First-principles data

VNbW2O10 [P4mm], neutral O vacancy (next to 1 V and 1 W), 28-atom cell | optPBE-vdW (remark: doubtful: the moment doesn't fit the electron count, so bands are partly filled on this k-mesh) | cell spin magnetic moment: 2.629 μ_B | max. atomic spin moment m_s: 2.010 μ_B
In3Al2N5 [I-4m2], neutral Al vacancy, 50-atom cell | DFT-LDA | cell spin magnetic moment: 3 μ_B | max. atomic spin moment m_s: 0.640 μ_B
CaMnF6 [R-3, rhombohedral], Cu-on-Ca substitution (CuCa), sublattice concentration 1/4 | mBEEF | cell spin magnetic moment: 13 μ_B | max. atomic spin moment m_s: 2.762 μ_B
K2NaFeO3 [Cmme, orthorhombic], S-on-O substitution (SO) (next to 1 Fe), sublattice concentration 1/12 | rMS-RPBEl | cell spin magnetic moment: 0.001 μ_B | max. atomic spin moment m_s: 3.777 μ_B
In2MnZnF6 [Fm-3m, cubic], Ga-on-Mn substitution (GaMn), sublattice concentration 1/4 | GGA-PBEsol (remark: doubtful: the moment doesn't fit the electron count, so bands are partly filled on this k-mesh) | cell spin magnetic moment: 14.74 μ_B | max. atomic spin moment m_s: 4.302 μ_B
Rb2PdO2 [Immm, orthorhombic], N-on-O substitution (NO), sublattice concentration 1/14 | GGA-PBEsol | cell spin magnetic moment: 1 μ_B | max. atomic spin moment m_s: 0.421 μ_B
orthorhombic SiSe2 [Ibam, orthorhombic], Cd-on-Si substitution (CdSi), sublattice concentration 1/12 | r2SCAN+rVV10 | cell spin magnetic moment: 2 μ_B | max. atomic spin moment m_s: 0.189 μ_B
BaSiF6 [Fm-3m, cubic], neutral F vacancy (VF), supercell of 32 atoms | r²SCAN | cell spin magnetic moment: 1 μ_B | max. atomic spin moment m_s: 0.115 μ_B
In3P2As [Pmm2], neutral P vacancy (site 1 of 3), 24-atom cell | LAK (remark: doubtful: the moment doesn't fit the electron count, so bands are partly filled on this k-mesh) | cell spin magnetic moment: 0.889 μ_B | max. atomic spin moment m_s: 0.123 μ_B
gittinsite (CaZrSi2O7), Ga-on-Si substitution (GaSi), sublattice concentration 1/6 | TASK | cell spin magnetic moment: 1 μ_B | max. atomic spin moment m_s: 0.697 μ_B
ScGeSb3Te7 [P3m1, trigonal], neutral Te vacancy (VTe) (site 7 of 7), supercell of 36 atoms | r²SCAN (remark: doubtful) | cell spin magnetic moment: 0.217 μ_B | max. atomic spin moment m_s: 0.043 μ_B
K2PtI6 [P4/mnc], Te substituting for I (5-fold site), 1 in 24 | HSE | cell spin magnetic moment: 1 μ_B | max. atomic spin moment m_s: 0.461 μ_B